Calculated properties

crystal	system	method	remark	result
a Si dangling bond (backed by two O and one Si) near the interface of SiO2 on Si0.75Ge0.25(110) strained to Si	1.4 Å into the amorphous SiO2 from interface 1, total charge 0, reaction: Si-Cl + H2O → Si-OH + HCl	RPBE	one path at one site in one model; not checked against measurements	reactant-state energy measured from the neutral passivated site and a gas-phase H2O molecule at infinite separation 0.49 eV; final-state energy EFS measured from the neutral passivated site and gas-phase H2O at infinite separation 0.40 eV
As dangling bond (back-bonded to two Ga and one Al) near the Al2O3/As-terminated GaAs(001) interface	1.0 Å into the GaAs from interface 2, the lower As-terminated (001) face of GaAs against Al2O3, total charge 0, reaction: As-H + H2O → As-OH + H2	r²SCAN	one path at one site in one model; not checked against measurements	reactant-state energy measured from the neutral passivated site and a gas-phase H2O molecule at infinite separation -0.09 eV; final-state energy EFS measured from the neutral passivated site and gas-phase H2O at infinite separation -0.31 eV
near-interface Ga dangling bond backed by three N, SiO2 on the polar faces of Al0.25Ga0.75N	0.6 Å into the Al0.25Ga0.75N from interface 1, the metal face, (0001), of Al0.25Ga0.75N against SiO2, total charge 0, reaction: among the atoms of Ga-H + H2O, a step that breaks Ga-H and O-H and forms Ga-O and H-H	r²SCAN+rVV10	one path at one site in one model; not checked against measurements	reactant-state energy measured from the neutral passivated site and a gas-phase H2O molecule at infinite separation -2.50 eV; final-state energy EFS measured from the neutral passivated site and gas-phase H2O at infinite separation -1.54 eV
silicon dangling bond with three oxygen back bonds near the interface between SiO2 and Si(001) (model 3)	3.6 Å into the amorphous SiO2 from interface 2, total charge 0, reaction: Si-H + H2O → Si-OH + H2	r²SCAN+rVV10	one path at one site in one model; not checked against measurements	reactant-state energy measured from the neutral passivated site and a gas-phase H2O molecule at infinite separation -0.47 eV; relative energy of the transition structure (zero: neutral passivated defect alone + gaseous H2O) 1.03 eV; final-state energy EFS measured from the neutral passivated site and gas-phase H2O at infinite separation -1.16 eV